Simulation summary

When YHfN2 in R-3m, no. 166 is calculated with DFT (PBEsol), the C13 is 129.5 GPa, the C33 is 424.1 GPa, the C44 is 180.3 GPa, the isotropically averaged Drude plasma energy is 6.422 eV, the free-carrier plasma energy in the ab plane is 6.248 eV and the c-axis Drude plasma frequency is 6.755 eV.
We ran HISS on RbKLiP in P63mc, no. 186 (remark: doubtful: it relaxed to a cell whose proportions differ from the given one's by over 8%) and found that its C13 is 7.95 GPa, its C33 is 6.65 GPa, its C44 is 9.83 GPa, its ν_VRH is 0.248, its aggregate compressional wave velocity VP is 3.008 km s⁻¹ and its vt (polycrystal) is 1.740 km s⁻¹.
We ran DFT (PBEsol) on CdIn2GeO6 in R-3, no. 148 and found that its C13 is 70.66 GPa, its C33 is 209.7 GPa, its C44 is 48.38 GPa, its ν_VRH is 0.307, its aggregate compressional wave velocity VP is 5.703 km s⁻¹ and its vt (polycrystal) is 3.006 km s⁻¹.
We ran DFT (PBEsol) on Ba4SbTe2Br in I4/mmm, no. 139 and found that its C13 is 8.09 GPa, its C33 is 61.51 GPa, its C44 is 9.95 GPa, its ν_VRH is 0.262, its aggregate compressional wave velocity VP is 3.157 km s⁻¹ and its vt (polycrystal) is 1.793 km s⁻¹.
When YCuP2 in I-4m2, no. 119 is calculated with DFT (PBEsol), the C13 is 65.91 GPa, the C33 is 171.3 GPa, the C44 is 80.71 GPa, the isotropically averaged Drude plasma energy is 3.491 eV, the free-carrier plasma energy in the ab plane is 3.641 eV and the c-axis Drude plasma frequency is 3.171 eV.
When Cs2CoS2F in P-3m1, no. 164 is calculated with DFT (PBEsol), the C13 is 33.01 GPa, the C33 is 104.8 GPa, the C44 is 30.21 GPa, the ν_VRH is 0.268, the aggregate compressional wave velocity VP is 4.315 km s⁻¹ and the vt (polycrystal) is 2.430 km s⁻¹.
When Al2AsSb in I-42d is calculated with DFT (PBEsol), the C13 is 47.11 GPa, the C33 is 91.91 GPa, the C44 is 43.28 GPa, the ν_VRH is 0.272, the Vickers hardness (empirical model) is 5.044 GPa and the aggregate compressional wave velocity VP is 5.157 km s⁻¹.
We ran DFT (PBEsol) on YCuP in P-6m2, no. 187 and found that its C13 is 59.94 GPa, its C33 is 177.5 GPa, its C44 is 83.49 GPa, its isotropically averaged Drude plasma energy is 4.112 eV, its free-carrier plasma energy in the ab plane is 4.201 eV and its c-axis Drude plasma frequency is 3.929 eV.